Simulation summary

Crystal	Symmetry	Functional	Result	lab value
In4Al15BAs20	P1	r2SCAN+rVV10	volumetric mass density 4.26 g/cm3; energy above the lowest-energy combination of other phases 33 meV/atom; cohesive energy per atom 3.86 eV atom⁻¹	-
ScIr3B	P6_3/mmc	DFT-r2SCAN	volumetric mass density 14.60 g/cm3; energy above the lowest-energy combination of other phases 284 meV/atom; cohesive energy per atom 6.83 eV atom⁻¹; electronic density of states at the Fermi level N(E_F) 0.80 per eV per atom	-
Zr3Nb2Sn3	P6_3/mcm	DFT-r2SCAN	volumetric mass density 7.93 g/cm3; cohesive energy per atom 5.47 eV atom⁻¹; electronic density of states at the Fermi level N(E_F) 0.665 per eV per atom	-
BeSiP2	I-42d	DFT-r2SCAN	volumetric mass density 2.46 g/cm3; energy above the lowest-energy combination of other phases -153 meV/atom; cohesive energy per atom 4.26 eV atom⁻¹	-
ScBeSi	I4_1md	DFT-r2SCAN	volumetric mass density 3.00 g/cm3; energy above the lowest-energy combination of other phases 20 meV/atom; cohesive energy per atom 4.77 eV atom⁻¹; electronic density of states at the Fermi level N(E_F) 0.40 per eV per atom	-
Li2CuSi	F-43m	DFT-r2SCAN	volumetric mass density 3.58 g/cm3; cohesive energy per atom 3.21 eV atom⁻¹; electronic density of states at the Fermi level N(E_F) 0.249 per eV per atom	-
Li2BaGeSe4	I-42m	r2SCAN+rVV10	volumetric mass density 4.41 g/cm3; energy above the lowest-energy combination of other phases -27 meV/atom; cohesive energy per atom 3.88 eV atom⁻¹	density 4.431 g/cm³ (tetragonal, calculated from X-ray cell)
CdGa2GeSb4	I-4	r2SCAN+rVV10	volumetric mass density 5.65 g/cm3; energy above the lowest-energy combination of other phases 49 meV/atom; cohesive energy per atom 2.90 eV atom⁻¹; electronic density of states at the Fermi level N(E_F) 0.03 per eV per atom	-
Mn2NiAl2B2	P2/m	DFT-r2SCAN	volumetric mass density 5.66 g/cm3; energy above the lowest-energy combination of other phases 63 meV/atom; cohesive energy per atom 4.82 eV atom⁻¹; electronic density of states at the Fermi level N(E_F) 0.30 per eV per atom	-
Zr2ReCN	P4/nmm	DFT-r2SCAN	volumetric mass density 10.09 g/cm3; cohesive energy per atom 7.50 eV atom⁻¹; electronic density of states at the Fermi level N(E_F) 0.196 per eV per atom	-
Ge2O3F2	C2/c	DFT-r2SCAN	volumetric mass density 5.56 g/cm3; energy above the lowest-energy combination of other phases 50 meV/atom; cohesive energy per atom 4.56 eV atom⁻¹	-
ZnAu2O4	I4_1/amd	DFT-r2SCAN	volumetric mass density 8.77 g/cm3; energy above the lowest-energy combination of other phases 91 meV/atom; cohesive energy per atom 3.33 eV atom⁻¹	-
Y4CuTe4	Pnma	DFT-r2SCAN	volumetric mass density 6.07 g/cm3; energy above the lowest-energy combination of other phases 177 meV/atom; cohesive energy per atom 4.50 eV atom⁻¹; electronic density of states at the Fermi level N(E_F) 0.36 per eV per atom	-
Laves phase KBi2	-	DFT-r2SCAN	volumetric mass density 7.03 g/cm3; energy above the lowest-energy combination of other phases -28 meV/atom; cohesive energy per atom 2.16 eV atom⁻¹; electronic density of states at the Fermi level N(E_F) 0.39 per eV per atom	-
Zr5Sn3S	P6_3/mcm	DFT-r2SCAN	volumetric mass density 7.38 g/cm3; energy above the lowest-energy combination of other phases -69 meV/atom; cohesive energy per atom 5.54 eV atom⁻¹; electronic density of states at the Fermi level N(E_F) 0.40 per eV per atom	-
GaGe3Si4	Pmm2	DFT-r2SCAN	volumetric mass density 3.88 g/cm3; energy above the lowest-energy combination of other phases 52 meV/atom; cohesive energy per atom 4.09 eV atom⁻¹; electronic density of states at the Fermi level N(E_F) 0.22 per eV per atom	-
HgCdS2	P-4m2	r2SCAN+rVV10	volumetric mass density 6.19 g/cm3; energy above the lowest-energy combination of other phases 26 meV/atom; cohesive energy per atom 2.54 eV atom⁻¹	-
Cu5Te4	P4mm	DFT-r2SCAN	volumetric mass density 7.18 g/cm3; energy above the lowest-energy combination of other phases 16 meV/atom; cohesive energy per atom 3.24 eV atom⁻¹; electronic density of states at the Fermi level N(E_F) 0.46 per eV per atom	-
GaSbSe3	R3m	r2SCAN+rVV10	volumetric mass density 5.39 g/cm3; energy above the lowest-energy combination of other phases 75 meV/atom; cohesive energy per atom 3.20 eV atom⁻¹	-
Na3W2O7	Cmc2_1	r2SCAN+rVV10	volumetric mass density 6.37 g/cm3; energy above the lowest-energy combination of other phases 37 meV/atom; cohesive energy per atom 5.65 eV atom⁻¹; electronic density of states at the Fermi level N(E_F) 0.23 per eV per atom	-
YBiB15C11N15H26Te3	P1	r2SCAN+rVV10	volumetric mass density 2.73 g/cm3; energy above the lowest-energy combination of other phases 21 meV/atom; cohesive energy per atom 5.27 eV atom⁻¹	-
NaLi11Ag6BiSb5	Pmm2	DFT-r2SCAN	volumetric mass density 5.78 g/cm3; energy above the lowest-energy combination of other phases 27 meV/atom; cohesive energy per atom 2.58 eV atom⁻¹	-
W2TeS3	R3m	r2SCAN+rVV10	volumetric mass density 8.13 g/cm3; energy above the lowest-energy combination of other phases 26 meV/atom; cohesive energy per atom 5.44 eV atom⁻¹	-
PaNbO5	Pnma	revTPSS	volumetric mass density 6.70 g/cm3	-